Calculated properties

compound; space group; system; theory; remark; result
gas-phase dissociative electron attachment e⁻ + Au(PMe3) → Au⁻ + PMe3; -; -; r2SCAN-D4//ωB97X-D3(BJ); not checked against measurements; thermochemical threshold E_th(0 K) -0.53 eV
gas-phase reaction Cu(OtBu) → Cu(OH) + Me2C=CH2; -; -; ωB97M(2)//PBE0-D3(BJ); "not checked against measurements; the program warned about an electronic state"; ΔH^‡(298 K), single step 239.2 kJ mol⁻¹
oxygen vacancy (V_O) close to the interface between amorphous Al2O3 and amorphous In3GaZn2O8; -; within a-Al2O3, 5.2 Å beyond interface 2, first shell of 3 Al; DFT-r2SCAN; "one site in one model; one charge is only metastable; the defect moves or rebonds away from this site; a lower structure may be missing; the same calculation in HSE06 missed its lab check"; "trap energy E_T − E_V for the +2/+1 transition, with respect to the a-In3GaZn2O8 valence band 4.41 eV; trap energy E_T − E_V for the +2/0 transition, with respect to the a-In3GaZn2O8 valence band 3.25 eV"
2H-molybdenum disulfide; -; H_i, 2H polytype, at the measured lattice, charge -1, atom: S with 1 H at 1.44 Å and 3 Mo at 2.43 to 2.74 Å, 1.4 Å from the defect; HSE06 ΔSCF on r2SCAN geometries; such values missed their lab check, which had only other elements; ΔE_B(S 2p) relative to the perfect crystal -0.01 eV
amorphous Al2O3 with 7.2 OH/nm²; -; "reaction [C2H3O2]* + AlMe2(OiPr) → Me* + [C2H3O2]AlMe(OiPr)* (AlMe2(OiPr) = isopropoxodimethylaluminium) at a full inhibitor layer of acetic acid (bound by AcOH + OH* → C2H3O2* + H2O; 5.4 per nm²), less one molecule per cell,, at a gas pressure of 10 Pa, in a 1.11 nm² simulation cell"; transition-state theory on optB88-vdW//r2SCAN+rVV10; "not checked against measurements; an unconfirmed saddle; one patch of a glass that a learned potential made; the product can fall back, so it assumes a further step that takes 1 s; the reference layer relaxed to a lower form; the slab has a lower form; with estimated vibrations"; "log10 of net reaction events per site per second at 150 °C, disregarding competing reactions -13.5; log10 of net reaction events per site per second at 250 °C, disregarding competing reactions -12.2; log10 of net reaction events per site per second at 350 °C, disregarding competing reactions -13.0"
molybdenum oxytribromide (MoOBr3); P21/c; -; r2SCAN+rVV10//rev-vdW-DF2; "open d shells are described poorly without a U; only collinear orders in a small cell were searched"; "net moment m per formula unit 0.00 μ_B; maximum atomic magnetic moment μ_max 0.80 μ_B"
Au–Bi pair (neutral atoms, isolated); -; lowest-lying state found, central collision (b = 0), energy in the centre-of-mass frame; scalar-relativistic r2SCAN; "not checked against measurements; lacks spin-orbit coupling, which matters here"; "r_min at 1 eV 2.053 Å; r_min at 3 eV 1.968 Å; r_min at 10 eV 1.802 Å; r_min at 30 eV 1.591 Å; r_min at 100 eV 1.326 Å"
non-crystalline In2O3; -; "O atom (bonded to 3 In; 1.64 Å from the defect) at interstitial H (charge +1; as a hydroxyl; nearest metals In at 2.5 Å, In at 2.5 Å, In at 2.7 Å, In at 2.8 Å and In at 2.9 Å)"; LAK on r2SCAN geometries; "such values missed their lab check; a learned potential made the glass"; ¹⁷O quadrupolar coupling constant C_Q 3.36 MHz
Cd–La pair (neutral atoms, isolated); -; lowest-energy state found, with respect to the isolated atoms; scalar-relativistic ωB97M-V; not checked against measurements; "interaction energy ΔE_int at 0.8 Å 729.7 eV; interaction energy ΔE_int at 0.9 Å 457.1 eV; interaction energy ΔE_int at 1 Å 286.9 eV; interaction energy ΔE_int at 1.1 Å 183.3 eV; interaction energy ΔE_int at 1.2 Å 120.2 eV; interaction energy ΔE_int at 1.3 Å 80.81 eV"
an isolated pair of neutral Y and Bi atoms; -; lowest electronic state found, spin-unrestricted; scalar-relativistic r2SCAN; -; "⟨S²⟩(R = 1.4 Å) 2.01; ⟨S²⟩(R = 1.5 Å) 2.01; ⟨S²⟩(R = 1.6 Å) 2.01; ⟨S²⟩(R = 1.8 Å) 0.66; ⟨S²⟩(R = 2 Å) 0.56; ⟨S²⟩(R = 2.2 Å) 0.05"
gaseous CrBr⁻; -; septet, anion of: chromium monobromide; PBE0-D3(BJ)//ωB97X-D3(BJ); "the quintet is spin-contaminated, so the true gap may differ much; a ground state's spin is unsure"; electronic energy difference E(quintet) − E(septet) 0.34 eV
4H-SiC; P63mc; Ba on C's site, on the 2b site with 4 Si neighbours at a mean 1.88 Å; DFT-r2SCAN; -; "nearest-neighbour Ba–Si distance, charge state +5 2.71 Å; barium displacement from the lattice site in the +5 charge state 0.02 Å; nearest-neighbour Ba–Si distance, charge state +3 2.74 Å; barium displacement from the lattice site in the +3 charge state 0.04 Å; nearest-neighbour Ba–Si distance, charge state +2 2.74 Å; barium displacement from the lattice site in the +2 charge state 0.04 Å"